Calculated properties

β-Si$_{3}$N$_{4}$(0001) terminated with 6.0 NH$_{2}$ and 6.0 NH groups per nm², reaction N-H* + Al(iBu)3 → N-Al(iBu)2* + isobutane (first ligand exchange), 1.50 nm² surface cell by r2SCAN+rVV10 → zero-point correction to the activation barrier (from the adsorbed state) -0.10 eV, zero-point correction to the transition-state energy (relative to the separated reactants) -0.07 eV, zero-point correction to the adsorption energy before reaction 0.02 eV, zero-point correction to the reaction energy (from the separated reactants to the separated products) 0.04 eV
Si$_{3}$H$_{8}$ adsorbed on the Si-terminated (111) face of NiSi$_{2}$ after preadsorption of 7.8 CO species per nm², 1.15 nm² surface supercell by rev-vdW-DF2 (remark: the surface itself rearranges; the layer rearranges into a lower form than its reference; an adsorbed state may be short-lived; the layer has a lower arrangement that the search missed; the layer is metastable) → longest Si-H bond length within the adsorbate 1.51 Å, Si-Si bond length within the adsorbate 2.35 Å
aqueous conversion of [MoO(C2O4)(OH)(H2O)2] (distorted octahedral, doublet, ligand bound by 2 carboxyl O) to [MoO(C2HO4)(OH)2(H2O)2] (octahedral, doublet, ligand bound by 1 carboxyl O, protonated at carboxyl O), balanced by liquid water; ligand, in any protonation state: oxalate by PBE0-D3(BJ)/SMD//B3LYP-D4 with no outer waters (remark: not checked against measurements) → standard Gibbs energy change at 25 °C 27.4 kJ/mol
zinc blende ZnSe [F-43m], vacancy on the Zn sublattice, charge -2, atom: Se with 3 Zn at 2.38 Å, 2.3 Å from the defect by r²SCAN → Bader charge of Se (ground state) -0.73 e, change in the Bader charge of Se (from the perfect crystal) 0.07 e
interstitial N at the coincidence interface of C54 TiSi2(001) with N-terminated wurtzite AlN(000-1), 0.79 nm² per solute atom, 4:9 coincidence of surface unit cells, 0.1° in-plane rotation, strain in AlN of 2.5% and 1.9%, a-axis shortest and c-axis longest by r²SCAN (remark: not checked against measurements; an idealized interface, with no sites tried inside the AlN) → segregation energy from an interstitial site in bulk TiSi2 (negative if bound) (most stable site) -2.11 eV
the reaction H2O2* → 2 OH* on Mo(110) precovered with 2.3 (EtCp) per nm², 1.75 nm² cell by harmonic transition-state theory on RPBE//rev-vdW-DF2 (remark: an adsorbed state may be short-lived; no saddle, as the path falls straight to the products) → log10 of the forward rate constant in s⁻¹ (200 °C) 8.5, log10 of the forward rate constant in s⁻¹ (300 °C) 9.1, log10 of the forward rate constant in s⁻¹ (400 °C) 9.5
bare Ge(100), with buckled dimers (p(2×2)), N atom (in C4H13N2Si; bonded to 2 C and Si, and to Ge of the surface) of the adsorbed product of the step SiH(NMe2)3 → SiH(NMe2)2* + NMe2*, coverage 0.78 per nm² by PBEsol ΔSCF on r2SCAN+rVV10 geometries (remark: not checked against measurements; the product may have lower forms) → core-level N 1s binding-energy shift (relative to N bonded to 2 C and Si in gaseous SiH(NMe2)3) 0.54 eV
a Se vacancy with added O near the interface of amorphous Al2O3 on monolayer WSe2, 1.6 Å into the monolayer WSe2 from interface 1 by r2SCAN+rVV10 (remark: one site in one model; a metastable level in HSE06; includes a wider rearrangement of the stack; an unsure charge correction; the same calculation in HSE06 missed its lab check) → transition level above valence band of monolayer WSe2 (-1/-2) 1.08 eV
zinc blende GaP [F-43m], Ni incorporated on the Ga sublattice, μ$_{tot}$(q = 0) = 3 μB, μ$_{tot}$(q = -1) = 2 μB by HISS (remark: the carrier changes its orbital on the way; a real capture probably passes through an excited state; such barriers missed their lab check, and real ones can be far lower) → Marcus capture barrier (hole capture at charge -1) 0.01 eV
a-Ga-Zn-O (cation ratio Ga:Zn = 2:1), O atom (bonded to 2 Ga and 1 Zn; 2.87 Å from the defect) at an O vacancy with one H 2.5 Å away (charge -1; as H on metal; the missing O was bonded to 2 Ga and 2 Zn; the metals nearest to the vacant site are Zn at 1.6 Å, Ga at 2.1 Å, Ga at 2.2 Å, Zn at 2.4 Å and Ga at 3.6 Å) by r²SCAN (remark: not checked against measurements; a learned potential made the glass; metals trap two of the electrons; without the cell's charged background, about 0.2 eV higher per unit of positive charge; with the core hole its sign may differ) → initial-state O 1s binding-energy shift (relative to its element's mean in the defect-free film) -0.44 eV, initial-state O 1s binding-energy shift (relative to the same atom without the defect) 0.60 eV
2H-MoSe$_{2}$ (P63/mmc) with a substitutional S_Se density of 3.2×10²⁰ cm⁻³ (1% of the Se sublattice), layered bulk crystal, periodic neutral dopants, pristine r2SCAN+rVV10 cell, no SOC by LAK on r2SCAN+rVV10 geometries (remark: not checked against measurements) → energy of the conduction valley at 0.25 of the way from K to H relative to the band edge (undoped host) 0.172 eV, change on doping in the energy of the conduction valley at 0.25 of the way from K to H relative to the band edge -0.010 eV, depth of the valence valley at K below the valence band edge (undoped host) 0.315 eV, change on doping in the depth of the valence valley at K below the valence band edge 0.007 eV
a-In–Ga–Zn–O with cation ratio In:Ga:Zn = 2:1:1, 17 O atoms (those within 4 Å of the defect) at an O vacancy with one H 2.3 Å away (charge -1; as H on metal; the missing O was bonded to 1 In and 2 Ga; the metals nearest to the vacant site are Ga at 1.7 Å, In at 1.7 Å, Ga at 2.2 Å, Zn at 3.2 Å and In at 3.2 Å) by r²SCAN (remark: not checked against measurements; a learned potential made the glass; it may ionize in a larger cell; metals trap two of the electrons, and in HSE06 such forms are almost never as stable as charge +1; without the cell's charged background, about 0.2 eV higher per unit of positive charge) → mean initial-state O 1s binding-energy shift (relative to the same atoms without the defect) -0.01 eV